r2SCAN+rVV10 predicts that AsCs₄H (C2/c, #15) has a mean Bader basin volume (Cs) of 40.9 Å³, a mean Bader basin volume (As) of 56.6 Å³ and a mean Bader basin volume (H) of 18.1 Å³.

r2SCAN+U+rVV10 shifted to the HSE06 gap gives F₈Hg₂Ni (C2/m, #12) a refractive index at 589 nm (at 36° from c) of 2.07, a refractive index at 589 nm (along b) of 2.15 and a refractive index at 589 nm (at 17° from a) of 2.42.

r2SCAN gives GaS₄Y₅ (I4/m, #87) a shear modulus of 55.9 GPa, a Young's modulus of 138 GPa, a Poisson ratio of 0.23, a density of 4.82 g/cm³, a hydrostatic bulk modulus of 85.6 GPa and a universal anisotropy index of 0.83.

r2SCAN+rVV10 gives C₁₃H₉N₅O₅Zn (C2/c, #15) a bulk modulus of 32 GPa.

r2SCAN+U gives F₆In₃V (Pnnm, #58) an energy of formation of -2.38 eV/atom.

r2SCAN+U predicts that NaO₈S₂V (R-3, #148) has a site moments (V) of 1.58 μB.

r2SCAN gives BiCY₂ (R-3m, #166) a plasma frequency of 4.14 eV, a rms Fermi velocity of 7.27 ×10⁵ m/s, a resistivity times mean free path of 24.6 ×10⁻¹⁶ Ω m², a lowest plasma frequency of 1.20 eV, a highest plasma frequency of 5.00 eV and a resistivity times mean free path along best axis of 17.5 ×10⁻¹⁶ Ω m².

r2SCAN gives LiMg₃O₁₁P₃ (Pnma, #62) an electron mass (along b) of 0.47 m_e, an electron mass (along a) of 0.51 m_e and an electron mass (along c) of 0.53 m_e.

r2SCAN gives FeCo3 (P4/nmm) an interband ε2 (0.5 eV) of 71, an interband ε2 (0.75 eV) of 27, an interband ε2 (1 eV) of 17, an interband ε2 (1.25 eV) of 9.7, an interband ε2 (1.5 eV) of 11 and an interband ε2 (2 eV) of 14.

r2SCAN+U predicts that CuMgMn₃O₈ (C2/m, #12) has a site moments (Cu) of -0.72 μB.

r2SCAN+rVV10 predicts that Li₃NpPu₂Te₆ (C2/m, #12) has an electron mass (along b) of 7.7 m_e, an electron mass (along a) of 8.5 m_e and an electron mass (normal to the ab plane) of 26 m_e.

r2SCAN predicts that the Mössbauer signal from 193Ir nuclei in CoIrTe₆ (R-3, #148) has an isomer shift against Ir metal (Ir) of -0.60 mm/s.